Simulation summary

At the DFT-PBE level, La replacing Ca (next to 2 Ca and 10 Sr) in Ca3Sr5 [I4/mmm] (1 in 12) shows a unit-cell edge length a of 8.303 angstrom, an average of the 12 shortest interatomic distances from the doping site of 4.098 angstrom and a ΔV/V (per-atom volumes) of -0.409 %.

According to DFT-PBE, S substituting for N (next to 3 In, 1 Sc and 2 Y) in YScInN3 [P21/m] (1 in 12) has a unit-cell edge length a of 4.813 angstrom, a b-axis lattice constant of 4.781 angstrom, a lattice parameter c of 7.690 angstrom, an average of the 6 shortest interatomic distances from the doping site of 2.595 angstrom and a ΔV/V (per-atom volumes) of 6.119 %.

According to DFT-r2SCAN, CdMg2O5Zn2 [Cm] has a unit-cell edge length a of 5.677 angstrom, a b-axis lattice constant of 3.277 angstrom and a lattice parameter c of 13.73 angstrom.

At the DFT-PBE level, AlLaLi2 [Fm-3m] shows a unit-cell edge length a of 6.983 angstrom.

At the DFT-r2SCAN level, CdLaLiP2 [Pmmm] shows a unit-cell edge length a of 4.037 angstrom, a b-axis lattice constant of 4.167 angstrom and a lattice parameter c of 5.934 angstrom.

According to DFT-PBEsol, Ta substituting for Nb in β-Nb2N [P-31m] (1 in 18) has a unit-cell edge length a of 5.266 angstrom, a lattice parameter c of 4.944 angstrom, an average of the 3 shortest interatomic distances from the doping site of 2.138 angstrom and a ΔV/V (per-atom volumes) of -0.049 %.

At the DFT-PBEsol level, In replacing Al (site 1 of 4) in Al7Cu [C2/m] (1 in 21) shows a unit-cell edge length a of 12.11 angstrom, a b-axis lattice constant of 2.850 angstrom, a lattice parameter c of 9.330 angstrom, an average of the 12 shortest interatomic distances from the doping site of 2.884 angstrom and a ΔV/V (per-atom volumes) of 2.403 %.

At the DFT-PBE level, Ge substituting for P in Al2NP [R3m] (1 in 7) shows a unit-cell edge length a of 3.445 angstrom, a lattice parameter c of 17.82 angstrom, an average of the 4 shortest interatomic distances from the doping site of 2.370 angstrom and a ΔV/V (per-atom volumes) of -0.282 %.